[r2SCAN+rVV10//rev-vdW-DF2] surface dissociation step CH2CHCH2* + * → CH2CHCH* + H* on Ni/Si-terminated NiSi(111) (remark: the same calculation in rev-vdW-DF2 missed its lab check; the barrier may be too low, as DFT didn't follow the whole path): activation barrier from the adsorbed reactant = 1.34 eV
[rev-vdW-DF2] NH2/NH-terminated β-Si3N4(0001) (6.0 NH2 nm⁻², 6.0 NH nm⁻²), band of the rock of SiH3 bonded to N (the lower in wavenumber of 2 such; one mode per cell) at the reacting site after the step N-H* + SiH3(NiPr2) → N-SiH3* + HNiPr2, lateral cell size 1.5 nm² (remark: not checked against measurements; the product may have lower forms): infrared intensity (per cell, field normal to the surface) = 0.5 km/mol
[r²SCAN] anatase O2Ti (I4_1/amd), F_i diffusion, path: the lowest for long-range travel within one plane, charge +1 (remark: a rival form or path lies close; not checked against measurements): lowest principal value of the saddle's elastic dipole less the ground state's orientation average (positive if it expands the crystal) = -0.1 eV, middle principal value of the saddle's elastic dipole less the ground state's orientation average (positive if it expands the crystal) = 0.7 eV, highest principal value of the saddle's elastic dipole less the ground state's orientation average (positive if it expands the crystal) = 3.4 eV
[harmonic transition-state theory on RPBE//rev-vdW-DF2] loss of one F atom from adsorbed IrF6 to the Ir(111) surface, leaving IrF5* and F*, at a fluorine precoverage of 9.7 atoms per nm², simulation cell of 1.03 nm² in the surface plane (remark: may be too fast, as any rise to the separated fragments isn't counted): log10 of the forward rate constant in s⁻¹ (200 °C) = 5.3, log10 of the forward rate constant in s⁻¹ (300 °C) = 6.6, log10 of the forward rate constant in s⁻¹ (400 °C) = 7.5, log10 of the reaction probability per collision from the gas (300 °C, if the layer doesn't block it) = -5.5
[r2SCAN+rVV10] clean (110) surface of GaAs following HF adsorption to a coverage of 2.2 molecules/nm², lateral cell area of 1.35 nm²: mean Bader charge before the modification (surface Ga bonded to 1 F of the added atoms) = 0.68 e, mean Bader charge after the modification (surface Ga bonded to 1 F of the added atoms) = 1.15 e, mean length of the intact back bonds to As before the modification (surface Ga bonded to 1 F of the added atoms) = 2.416 Å, mean length of the intact back bonds to As after the modification (surface Ga bonded to 1 F of the added atoms) = 2.456 Å
[r2SCAN ΔSCF on r2SCAN+rVV10 geometries] pristine tungsten (110) substrate, O atom (in C5MoO5; bonded to C; one of 3 alike) of reacted Mo(CO)6 (split into C5MoO5 (on W) and CO (on W)), 0.88 nm⁻² coverage (remark: its lab check passed, but had no case like this; other products may be lower): core-level O 1s binding energy (from the Fermi level, calibrated to one measured line) = 532.29 eV
[DD-RSH-CAM] cubic O3SrTi, Ta_Ti (remark: a further charge may be stable; this method missed its lab check): highest stable charge = 1 e, lowest stable charge = 0.00 e
[PBEsol + Kubo-Greenwood] Al2Cu (I4/mcm), oxygen atoms inserted at random interstitial positions, concentration of 11.9 per 100 host sites, no thermal vibrations, isotropic average (remark: not checked against measurements; a cell changed shape, which a film might not allow): residual resistivity = 59.0 μΩ cm, residual resistivity per defect concentration = 5.0 μΩ cm per % of sites
[ωB97M-V/SMD//B3LYP-D4] reaction in which HF in water splits the Si–N bond of SiF-NH at one vertex of a Si4(NH)6 cage mimicking silicon nitride (all other vertices bearing H), 3 additional explicit H₂O, etchant at 1 mol L⁻¹, associative reaction path (remark: this method missed its lab check; in ωB97M-V/SMD it lies below a neighboring minimum, so is no barrier from that side): Gibbs energy of the second transition state relative to the separated reactants (Si-N breaks, 25 °C) = -49.7 kJ/mol
[optB88-vdW//r2SCAN+rVV10] amorphous HfO2 with 6.7 OH per nm², reaction O-[C3H9Si]* + Hf(NMe2)4 → O-Hf(NMe2)3* + [C3H9Si]NMe2 (Hf(NMe2)4 = tetrakis(dimethylamido)hafnium) at a full inhibitor layer of (dimethylamino)trimethylsilane (bound by SiMe3(NMe2) + H* → SiC3H9* + C2H7N; 2.5 per nm²), 1.19 nm² cell (remark: not checked against measurements; an unconfirmed saddle; one patch of a glass that a learned potential made; other bonds change too): transition-state energy (relative to the separated reactants) = 0.70 eV, activation barrier (from the adsorbed state) = 1.92 eV
[non-spin-polarized r2SCAN+rVV10//rev-vdW-DF2 in VASP] reaction cyclo[CH(SiI3)CHCHCHCH]* → cyclo[CH(SiI2)CHCHCHCH]* + I* on IrSi(011) (remark: the same calculation in rev-vdW-DF2 missed its lab check; these minima needn't be the lowest): forward barrier from the local minimum just before the transition state = 0.848 eV, reverse barrier from the local minimum just after the transition state = 0.237 eV
[RPBE + dilute-defect thermodynamics] HfSi (Pnma), interstitial Si, in an open site, not as a dumbbell, lowest such form found (remark: not checked against measurements): effective (Arrhenius) formation energy at 300 °C (stoichiometric crystal) = 4.44 eV, effective (Arrhenius) formation energy at 300 °C (0.2 at.% excess Hf) = 6.44 eV, effective (Arrhenius) formation energy at 300 °C (0.2 at.% excess Si) = 3.00 eV
[optB88-vdW on rev-vdW-DF2 geometries] bare Au(111), ordered monolayer of the phosphonic acid C18H39O3P (R-PO(OH)2 → RPO3H* + ½ H2, R = octadecyl), 3.92 molecules per nm², 2 per cell (remark: not checked against measurements; noisy by about 0.05 eV; without the herringbone reconstruction): work function of the uncoated surface = 5.51 eV
[r²SCAN] B replacing Si at the coincidence-lattice interface between Si-terminated CoSi2(111) and β-Si3N4(0001), on the highest-compression Si site, 1 solute per 0.49 nm², 4:1 surface-cell ratio, 0° in-plane rotation, Si3N4 under -1.2% and -1.2% strain (remark: not checked against measurements; an idealized interface, with no sites tried inside the Si3N4): segregation energy from a substitutional site in bulk CoSi2 (negative if bound) = -0.94 eV
[r2SCAN+rVV10] a-SiO2 (4.1 OH/nm²), reaction O-H* + ZrCp(NMe2)3 → O-Zr(C5H5)(NMe2)2* + HNMe2 (with further changes of bonds; ZrCp(NMe2)3 = (cyclopentadienyl)tris(dimethylamido)zirconium), lateral cell area: 1.45 nm² (remark: not checked against measurements; one patch of a glass that a learned potential made; other bonds change too; the slab has a lower form): reaction energy (from the separated reactants to the separated products) = -2.15 eV
[transition-state theory on rev-vdW-DF2//r2SCAN+rVV10] amorphous WO3 with 4.1 OH per nm² (a model of tungsten's native oxide), reaction O-H* + Hf(OtBu)4 → O-Hf(OtBu)3* + tBuOH (Hf(OtBu)4 = tetrakis(tert-butoxo)hafnium), 1.46 nm² cell, gas at 10 Pa (remark: not checked against measurements; an upper limit; one patch of a glass that a learned potential made): Arrhenius activation energy of desorption of the gaseous product (250 °C) = 1.09 eV, log10 of the rate constant of desorption of the gaseous product in s⁻¹ (250 °C) = 8.4
[B3LYP-D4/C-PCM] third transition state in the aqueous cleavage of the Hf-O bond of Hf(OH)3-OSi(OH)3 (a cluster model of a silicate of Hf) by HF2⁻, 3 further explicit waters, etchant at 1 mol/L, a path on which the metal first binds the new group; at this point: 2 H transfers: Hf-O distance (bond to the leaving group) = 2.232 Å, magnitude of the imaginary frequency = 744 cm-1
[ωB97M-V/SMD//B3LYP-D4 with no outer waters] the aqueous conversion of [CaCl(OH)(H2O)5] (distorted pentagonal bipyramidal, singlet) to [CaCl(OH)(H2O)3] (trigonal bipyramidal, singlet), balanced by liquid water (remark: not checked against measurements): standard Gibbs energy change at 25 °C = 9.7 kJ/mol
[rev-vdW-DF2] solid Ti(C6H10NO2)2(OtBu)2 (C6H10NO2 has SMILES CC([O-])=CC(=O)N(C)C), molecular crystal, space group C2/c, 2 formula units per primitive cell: density = 1.241 g/cm³, lattice constant along the unique axis = 15.250 Å
[rev-vdW-DF2//r2SCAN+rVV10] clean (0001) surface of ruthenium, bis(ethylcyclopentadienyl)ruthenium adsorbed on a full inhibitor layer of acetylacetone (enol) (bound by Hacac → C5H7O2* + ½ H2; 2.5 per nm²), less one molecule per cell,, lateral cell area: 1.57 nm² (remark: not checked against measurements): molecular adsorption energy (negative if bound) = -0.92 eV
[r2SCAN on r2SCAN+rVV10 geometries] a-Al2O3 (7.2 OH/nm²), Al atom (bonded to 3 N, and to O of the surface) of intact adsorbed Al(NMe2)3, 0.90 nm⁻² coverage (remark: one small patch, and a learned potential made the glass; the surface is metastable, as it has a lower form; at best metastable, as a reacted form is lower; a bond of the surface opens): Bader charge of Al (ground state) = 2.42 e, Bader charge of Al (with the core hole, counting its charge) = 2.73 e, adsorbate's gain of Bader electrons with the core hole (which overstates the charge transfer) = 0.17
[RPBE//rev-vdW-DF2] surface-mediated loss of the N(CH3)2 ligand, Ti(N(CH3)2)* → Ti* + N(CH3)2*, on Si/Ti-terminated Ti5Si3(0001) (remark: this method puts whole depositions too far uphill; the program warned about an electronic state; its magnetic state may differ from rev-vdW-DF2's): reaction energy (each species adsorbed separately) = 0.11 eV
[PBEsol on r2SCAN geometries] WSi2 (I4/mmm), In migration by the vacancy mechanism, on Si's site, paired with a vacancy of Si, rich limits set by the pure elements or spontaneous vacancies, ignoring other compounds (remark: the same calculation in r2SCAN missed its lab check; may not be converged with the cell's size; diffusion in real samples may be far faster): activation energy of diffusion with equilibrium vacancies (W-rich) = 2.30 eV, activation energy of diffusion with equilibrium vacancies (Si-rich) = 2.97 eV
[ωB97M-V//ωB97X-D3(BJ)] the gas-phase dissociative ionization e⁻ + La(OH)2 → La(OH) + OH⁺ + 2 e⁻ (remark: not checked against measurements): thermochemical threshold energy at 0 K = 18.10 eV